Simulation summary

Task: estimate the r²SCAN result for BeCd$_{4}$Te$_{5}$ (R3m).
Answer: average volume per atom 32.8 A^3/atom

Q: What does r²SCANh give for La7LuAg8O16 (P-1)?
A: The average volume per atom is 18.9 A^3/atom.